Computed values

- Ti2SnO6 [C2, No. 5]: rSCAN volume per atom 17.7 Å^3/atom